compound; case; method; remark; minimum harmonic wavenumber among the band's modes [cm⁻¹]; harmonic vibrational frequency of the band's highest mode [cm⁻¹]
clean, adatom-reconstructed silicon(111)-2×2 surface; "band of the rock of GeH3 bonded to Si (mixed with the motion of the slab's own bonds; 4 modes per cell) at the reacting site after the step Ge2H6(g) → GeH3* + GeH3* (at an adatom and the nearest rest atom (bare Si and bare Si)), 1.5 nm² per periodic cell"; r2SCAN+rVV10; the product may have lower forms; 446; 474
clean monoclinic ZrO2(-111) surface; "band of the umbrella of CH3 bonded to N (mixed with the antisymmetric deformation of CH3 bonded to N; antisymmetric deformation of CH3 bonded to Si; 2 modes per cell) at the reacting site after the step SiMe3(NMe2) → SiMe3* + NMe2*, 1.3 nm² per periodic cell"; r2SCAN+rVV10; "such values missed their lab check in r2SCAN+rVV10; the product may have lower forms"; 1424; 1449
SiO2(101) (α-cristobalite, 4.9 NH2/nm²); band of the Si-N stretch of NH2 bonded to Hf and Si (2 modes per cell) at the reacting site after the step N-H* + HfCl4 → N-HfCl3* + HCl, 1.6 nm² per periodic cell; r2SCAN+rVV10; "such values missed their lab check in r2SCAN+rVV10; one of several forms of this termination; the product may have lower forms"; 824; 842
clean Ir(111) surface; band of the rock of CH3 bonded to Ir (2 modes per cell) at the reacting site after the step SiMe3* → SiMe2* + Me* (earlier: SiMe3(NMe2) dissociates at its bond to NMe2), 1.0 nm² per periodic cell; r2SCAN+rVV10; "such values missed their lab check in r2SCAN+rVV10; the product may have lower forms"; 760; 773